Computed values

| Compound | Symmetry | Functional | Remark | Result |
|---|---|---|---|---|
| NiMnVS₄ | Imma, no. 74 | r2SCAN | - | NN Ni–S separation 2.18 Å; NN V–S separation 2.40 Å; NN Mn–S separation 2.41 Å |
| RbMg(CO₃)₂ | C2/c, no. 15 | r2SCAN | - | NN C–O separation 1.27 Å; NN Mg–O separation 2.01 Å; NN Rb–O separation 2.78 Å |
| CoGa₂ | P4/mmm, no. 123 | r2SCAN | - | m(Co) 0.07 μ_B |
| BaPdAu | P6̄m2, no. 187 | r2SCAN | - | NN Pd–Au separation 2.69 Å; NN Ba–Pd separation 3.46 Å |
| RuCuZn₄ | C2/m, no. 12 | r2SCAN | metallic, and in good metals electrons carry most of the heat | ratio of bulk to shear moduli (K/G) 2.79; longitudinal wave speed cL 4.91 km s⁻¹; shear sound velocity 2.42 km s⁻¹; average sound speed v_avg 2.72 km s⁻¹; Debye temp. 342 K; minimal lattice thermal conductivity (k_min) 0.97 W/m·K |
| CaSc₂Po₄ | P2/m, no. 10 | r²SCAN+rVV10 | - | NN Sc–Po separation 2.95 Å; NN Ca–Po separation 3.15 Å |
| Mg2Au8Al | Immm | r2SCAN | - | product of resistivity and electron mean free path along the least favourable axis 16.4 ×10⁻¹⁶ Ω m² |
| TaNiIr | C2/m, no. 12 | r2SCAN | - | interband ε2 at 3 eV 23; interband ε2 at 5 eV 14 |
| Pd₆GaAl₅ | Immm, no. 71 | r2SCAN | - | interband ε2 at 3 eV 7.7; interband ε2 at 5 eV 5.2 |
| La₂CuGaAl₆ | P4mm, no. 99 | r2SCAN | metallic, and in good metals electrons carry most of the heat | κe (Wiedemann–Franz, 300 K) 20 W/m·K; ratio of bulk to shear moduli (K/G) 1.53; longitudinal wave speed cL 5.65 km s⁻¹; shear sound velocity 3.34 km s⁻¹; average sound speed v_avg 3.70 km s⁻¹; Debye temp. 405 K; minimal lattice thermal conductivity (k_min) 0.93 W/m·K |
| Hf₃Ta₃N | Fd3̄m, no. 227 | r2SCAN | - | abs(CQ) for N 0.269 MHz; highest NQR transition frequency for N 0.202 MHz |
| Sc2CoIn | P4/mmm | r2SCAN | - | main component Vzz of the EFG tensor at Sc 0.75 ×10²¹ V/m²; electric field gradient asymmetry η at the scandium nucleus 0.00; abs(CQ) for Sc 3.96 MHz; highest NQR transition frequency for Sc 0.849 MHz; main component Vzz of the EFG tensor at Co 3.12 ×10²¹ V/m²; electric field gradient asymmetry η at the cobalt nucleus 0.00 |
| Sc3Cu6Ga5 | Immm | r2SCAN | - | PDOS(EF) of scandium 3d orbitals per eV per atom of Sc 0.95; PDOS(EF) of copper 3d orbitals per eV per atom of Cu 0.11; PDOS(EF) of gallium 4s orbitals per eV per atom of Ga 0.050; PDOS(EF) of gallium 4p orbitals per eV per atom of Ga 0.44 |
| ScNiSi | Pnma, no. 62 | r2SCAN | - | R at λ = 450 nm 43 %; R at λ = 550 nm 45 %; R at λ = 633 nm 51 %; R at λ = 650 nm 51 % |
| CePd₂Ga | Pnma, no. 62 | r2SCAN | - | NN Pd–Ga separation 2.56 Å; NN Ce–Pd separation 3.06 Å |
| Nd₄B₄O₁₁F₂ | C2/c, no. 15 | r2SCAN | - | average volume of neodymium atoms by Bader partitioning 15.6 Å^3; average volume of boron atoms by Bader partitioning 1.3 Å^3; average volume of oxygen atoms by Bader partitioning 12.3 Å^3; average volume of fluorine atoms by Bader partitioning 12.4 Å^3 |